Simulation summary

InSnTe (R-3m)
functional: r2SCAN+rVV10
bulk modulus: 27 GPa

Cd<sub>4</sub>GeSe<sub>6</sub> (Cc, #9)
functional: r2SCAN
bulk modulus: 35 GPa

Th<sub>5</sub>Sc<sub>3</sub> (P4/mmm, #123)
functional: r2SCAN
bulk modulus: 56 GPa

Sc<sub>4</sub>GaS<sub>3</sub> (R-3m, #166)
functional: r2SCAN
bulk modulus: 96 GPa

Ca4Au5Ge3 (Cm)
functional: r2SCAN
bulk modulus: 75 GPa

PdPb<sub>2</sub> (I4/mcm, #140)
functional: r2SCAN+rVV10
bulk modulus: 80 GPa

Ti<sub>2</sub>NbCo<sub>3</sub> (Imma, #74)
functional: r2SCAN
bulk modulus: 172 GPa

VSb6O12 (R-3)
functional: r2SCAN
bulk modulus: 33 GPa

Tl<sub>4</sub>Pb<sub>4</sub>Sn (I4/mmm, #139)
functional: r2SCAN+rVV10
bulk modulus: 40 GPa

MgAu<sub>3</sub> (P6<sub>3</sub>/mmc, #194)
functional: r2SCAN
bulk modulus: 126 GPa

Th<sub>2</sub>NiC<sub>2</sub> (I4/mmm, #139)
functional: r2SCAN
bulk modulus: 138 GPa

InGa3Sb4 (P-43m)
functional: r2SCAN+rVV10
bulk modulus: 53 GPa